Computed values

## CH3CH(CH3)C(CH3)CH3 adsorbed on Ru(10-11)
rev-vdW-DF2 results
adsorbate net charge from Bader charge analysis: -0.12 e
adsorbate-induced work function change, one adsorbate per 0.93 nm²: -1.16 eV
maximum harmonic vibrational wavenumber of the adsorbate: 3025 cm⁻¹

## cyclo[C(CH2)CHCHCHCHCH] adsorbed on Mo(110) precovered with 9.1 O per nm², 1.75 nm² cell
rev-vdW-DF2 results
adsorbate net charge from Bader charge analysis: -0.84 e
change in work function due to adsorption: -0.42 eV
maximum harmonic vibrational wavenumber of the adsorbate: 3098 cm⁻¹

## 1,2,4-triazole adsorbed on amorphous SiO2 with 2.1 OSiMe3 and 2.1 OH per nm², intact molecule, surface coverage 0.69 nm^-2
r2SCAN+rVV10 results
remark: distant slab atoms move, so it may depend on the cell's size; one small patch, and a learned potential made the glass; the surface is metastable, as it has a lower form
Q_Bader(adsorbate), net: 0.03 e
E_vac(after adsorption) − E_vac(before adsorption): 0.01 eV

## Si(100)-(2×1) with one H on each dimer atom and adsorbed SiH4, intact molecule, surface coverage 0.85 nm^-2
r2SCAN+rVV10 results
Q_Bader(adsorbate), net: -0.01 e
E_vac(after adsorption) − E_vac(before adsorption): 0.00 eV

## H2O adsorbed on OH-terminated amorphous InGaZnO4 (6.9 OH nm⁻²), intact molecule, surface coverage 0.86 nm^-2
r2SCAN+rVV10 results
remark: one small patch, and a learned potential made the glass; the surface is metastable, as it has a lower form
Q_Bader(adsorbate), net: 0.00 e
E_vac(after adsorption) − E_vac(before adsorption): -0.13 eV

## CH2C(CH2)C(CH2)CH2/RuSi(110) (CsCl-type, Ru/Si-terminated)
rev-vdW-DF2 results
adsorbate net charge from Bader charge analysis: -0.55 e
adsorbate-induced work function change, one adsorbate per 0.97 nm²: -0.71 eV
maximum harmonic vibrational wavenumber of the adsorbate: 3100 cm⁻¹

## SiH2I adsorbed on Si-terminated PtSi(011) (axes b < a < c) precovered with 3.8 CH2CHCH2 per nm², periodic surface cell of 1.58 square nanometres
rev-vdW-DF2 results
adsorbate net charge from Bader charge analysis: -0.09 e
change in work function due to adsorption: 0.37 eV
maximum harmonic vibrational wavenumber of the adsorbate: 2200 cm⁻¹

## NH2 precursor or reactant on an unpassivated monoclinic HfO2(-111) surface, intact molecule, surface coverage 0.76 nm^-2
r2SCAN+rVV10 results
Q_Bader(adsorbate), net: -0.04 e
E_vac(after adsorption) − E_vac(before adsorption): -0.43 eV
magnitude of the net Hirshfeld spin moment on the adsorbate: 0.80 μB